transition state of the gas-phase reaction Mo(cyclo[CH2CHCHCHCHCHCH])(CO)2 + Si(OH)3(Si(OH)3) → Mo(cyclo[CH2CHCHCHCHCHCH])(Si(OH)3)2(CO)2, singlet path; second reactant: a molecular model of an oxygen vacancy, which is an Si-Si bond; surface modeled: silica by ωB97X-D3(BJ) (remark: another of the model's groups binds in the highest saddle, which may lie too low) -> length of the Si-Si bond being cleaved 2.39 Å, breaking-bond Si-Si bond order (Mayer) 0.69, d(Mo-Si), shorter forming bond 2.90 Å, Mayer BO of the shorter forming Mo-Si bond 0.34, TS Mo-Si distance (longer forming bond) 2.97 Å, Mayer bond order for the longer incipient Mo-Si bond 0.21
first transition state for oxidising the Si-Si bond of the cluster SiH2(SiH3)-SiH3 (modelling silicon) with HO2⁻ in water, 1 further explicit water, etchant at 1 mol/L, multistep oxidation; at this point: Si-O forms by B3LYP-D4/C-PCM -> distance between the central Si and the leaving Si 2.331 Å, magnitude of the unstable-mode frequency 79 cm⁻¹